Computed values

crystal  case  theory  remark  result
beta-Si$_{3}$N$_{4}$  La-on-Si substitution (LaSi), -1 charge state, La relaxes to an interstitial-like position next to the vacated site  HSE06  its small supercell probably lowers the symmetry  interatomic distance between La and the closest of the nitrogen atoms neighboring it or its unrelaxed position 2.28 Å; stretching constant k(La–N) for the nearest N among atoms neighboring La or its starting site 7.7 eV/Å²; lanthanum–nitrogen separation (2nd–3rd closest N atoms neighbouring La or its initial position) 2.38 Å; longitudinal force constant between La and each of the 2nd to 3rd nearest N atoms neighboring it or its starting site 4.5 eV/Å²; 4th shortest La···N contact distance among N atoms adjacent to La or to its initial position 2.50 Å; k$_{stretch}$(La–N) for the 4th closest N to La among those adjacent to it or to its initial site 3.2 eV/Å²
c-BN  La-on-B substitution (LaB), neutral charge state  HSE06  from a small supercell, whose images affect the defect strongly  La–N distance to the 4 nearest N neighbors 2.03 Å; force constant k of the La–N stretch (4 nearest N atoms) 23.8 eV/Å²